Simulation summary

Compound  Space group  Method  Remark  Result
Ti2CoPt  P4/mmm  DFT-r2SCAN  -  mean spins by Hirshfeld partitioning (Co) 1.24 μB
La2CoPt  Amm2, no. 38  DFT-r2SCAN  -  mean spins by Hirshfeld partitioning (Co) 1.24 μB
VNiRuPt  Pmmm, no. 47  DFT-r2SCAN  -  mean spins by Hirshfeld partitioning (V) 0.97 μB
Y12Co6Sn  Im-3, no. 204  DFT-r2SCAN  -  mean spins by Hirshfeld partitioning (Co) 0.82 μB
Ti5MnFe4  P4/mmm, no. 123  DFT-r2SCAN  -  mean spins by Hirshfeld partitioning (Mn) 1.03 μB
Ba8In2Ga  C2/m, no. 12  DFT-r2SCAN  -  mean spins by Hirshfeld partitioning (Ga) 0.31 μB
TaVSb4  Cm, no. 8  DFT-r2SCAN  The state that began with all its spins parallel has lost its moments, and lies 0.41 meV per spin above this order in r2SCAN, which is far less than parallel spins do in the model. So its spins don't follow the model, and none of these values can be relied on  mean spins by Hirshfeld partitioning (V) 0.57 μB
CrRh2  Cmcm, no. 63  DFT-r2SCAN  -  mean spins by Hirshfeld partitioning (Cr) 2.55 μB
NbCoRu  P6_3/mmc, no. 194  DFT-r2SCAN  -  mean spins by Hirshfeld partitioning (Co) 0.66 μB
Sc6MnP2  P-62m, no. 189  DFT-r2SCAN  -  mean spins by Hirshfeld partitioning (Mn) 2.99 μB
Ti2MnGa  P4/mmm, no. 123  DFT-r2SCAN  -  mean spins by Hirshfeld partitioning (Mn) 3.40 μB
ZrWCr  Imma  DFT-r2SCAN  The state that began with all its spins parallel has lost its moments, and lies 49 meV per spin above this order in r2SCAN, which is far less than parallel spins do in the model. So its spins don't follow the model, and none of these values can be relied on  mean spins by Hirshfeld partitioning (Cr) 1.82 μB